Task: estimate the r2SCAN result for an atomically thin sheet of Sn₂Se₃S.
Answer: IP 6.5 eV

Task: estimate the MS0 result for Li substituting for Zn in ZnSnSb2 (I-42d) (1 in 8) (remark: doubtful: it includes the strain energy of another functional's geometry).
Answer: ΔE_sub -0.1 eV

Q: What does r2SCAN+D3(BJ) give for I_Te in CdI2-type hafnium(IV) telluride (1 of 18 replaced)?
A: The ΔE_sub is -0.2 eV.

Q: What does r2SCAN give for Mg₂Cd₂SeTe₃ (Amm2)?
A: The polycrystalline transverse sound velocity is 1.759 km/s and the elastic-constant Debye temperature T_D is 184.1 K.

Task: estimate the HSE06 result for the (010) surface of PtNi2Ag3O6 (C2/m) (13.5 Å film) (remark: doubtful: it includes the strain energy of another functional's geometry).
Answer: γ_surf 0.7 J/m2

Task: estimate the HSE06 result for a TlCuHfS₃(1 1 0) slab (Cmcm) (thickness t = 10.6 Å).
Answer: calculated minimum direct band gap 1.996 eV

Task: estimate the PBEsol result for Nb₅Mo (Cmmm).
Answer: average volume per atom 17 Å³ per atom

Task: estimate the rVV10 result for Hᵢ× in TaWS₃Se (Pm) (24-atom supercell, elemental reference states).
Answer: defect formation energy -0.2 eV

Q: What does PBEsol give for La₄Te₇ (Cmm2) (remark: doubtful: it relaxed to a cell whose proportions differ from the given one's by over 8%)?
A: The electronic density of states near the Fermi level (within about 0.4 eV) is 0.158 states/eV per atom.

Task: estimate the vdW-DF3-opt2 result for CsK2CdF5 (Immm) (remark: doubtful: it includes the strain energy of another functional's geometry).
Answer: heat of formation -2.7 eV atom⁻¹

Task: estimate the PBEsol result for a Ba₂AuCu(1 1 0) slab (Fm3̄m) (thickness t = 11.0 Å) (remark: doubtful).
Answer: electronic density of states near the Fermi level (within about 0.2 eV) 1.025 states/eV per atom

Task: estimate the r2SCAN result for the (11-20) surface of Cs5AuAs2 (R-3m) (15.3 Å film).
Answer: CBM depth below vacuum 1.5 eV

Task: estimate the PBEsol result for a BaSrBiAt(112̄0) slab (R3m) (thickness t = 5.0 Å).
Answer: calculated minimum direct band gap 1.022 eV

Q: What does PET-OMat-S (machine-learned potential) give for Ni₈InAu₃Zn₄ (Immm)?
A: The average volume per atom is 13 Å³ per atom.

Task: estimate the r2SCAN+SOC result for a Ca₃Ag₂Zn(1 0 1) slab (P4/mmm) (thickness t = 13.8 Å) (remark: doubtful: it includes the strain energy of another functional's geometry).
Answer: γ_surf 0.8 J/m2

Task: estimate the MACE-MPA-0 (machine-learned potential) result for silver(II) sulphate (AgSO₄) (I4̄) (remark: doubtful: it relaxed to a cell whose proportions differ from the given one's by over 8%).
Answer: Voigt–Reuss–Hill shear modulus 11.60 GPa, aggregate Young's modulus Y (VRH) 28.05 GPa, C11 51.65 GPa, C12 -4.44 GPa, C13 12.42 GPa and C33 14.94 GPa